Simulation summary

| Crystal | Space group | Theory | Result |
|---|---|---|---|
| LuYS₂ | P4/mmm | r2SCAN | 300 K resistivity of 8-nm-wide square nanowires calculated with the r²SCAN functional 35.1 uOhm cm |
| CdSnTeO₆ | P312 | r2SCAN+rVV10 | effective mass of electrons 0.27 mₑ |
| AgCrTiS₄ | P2/m | r2SCAN+rVV10 | maximum local magnetic moment 2.70 Bohr magnetons; net magnetization 0.00 T; magnetic energy difference ΔE = E_other − EFM (lowest-energy other order) -15 meV per magnetic atom |
| KCu₂Te₂ | I4/mmm | r2SCAN+rVV10 | net spin moment 0.00 μB per atom |